When atomic Ti adlayer on Si-terminated C54-TiSi2(111) (slab area 1.36 × 10⁻¹⁴ cm² per cell) is calculated with r2SCAN+rVV10//rev-vdW-DF2 (remark: not checked against measurements), the adsorbate formation energy averaged over the layer, 0.7 nm⁻², taking Ti(s) as the zero of energy for Ti is -0.38 eV, the adsorbate formation energy averaged over the layer, 2.9 nm⁻², taking Ti(s) as the zero of energy for Ti is -0.36 eV and the adsorbate formation energy averaged over the layer, 17.6 nm⁻², taking Ti(s) as the zero of energy for Ti is -0.05 eV. When an adlayer of MoCp on Mo(321) (1.67 nm² cell) is calculated with optB88-vdW//rev-vdW-DF2 (remark: not checked against measurements; a forced packing, past saturation), the integral formation energy per adsorbate at 4.8 nm⁻², Mo(s)/CH4(g)/H2(g) references is 4.91 eV. We ran rev-vdW-DF2 on an adlayer of CH3O on Mo/Si-terminated tetragonal MoSi2(110) (1.25 nm² cell) (remark: not checked against measurements) and found that its average formation energy ΔE_form per adsorbed species at 0.8 adsorbates/nm², with gaseous CH4, H2O and H2 as references is 0.20 eV, its average formation energy ΔE_form per adsorbed species at 2.4 adsorbates/nm², with gaseous CH4, H2O and H2 as references is 0.23 eV, its average formation energy ΔE_form per adsorbed species at 4.0 adsorbates/nm², with gaseous CH4, H2O and H2 as references is 0.28 eV, its average formation energy ΔE_form per adsorbed species at 5.6 adsorbates/nm², with gaseous CH4, H2O and H2 as references is 0.33 eV, its average formation energy ΔE_form per adsorbed species at 6.4 adsorbates/nm², with gaseous CH4, H2O and H2 as references is 0.37 eV and its average formation energy ΔE_form per adsorbed species at 7.2 adsorbates/nm², with gaseous CH4, H2O and H2 as references is 0.40 eV. When an adlayer of NH2 on Ru(0001) (1.02 nm² cell) is calculated with optB88-vdW//rev-vdW-DF2, the average formation energy per adsorbate at a coverage of 13.8 nm⁻², relative to gas-phase NH3 and H2 is -0.04 eV and the average formation energy per adsorbate at a coverage of 15.7 nm⁻², relative to gas-phase NH3 and H2 is 0.34 eV.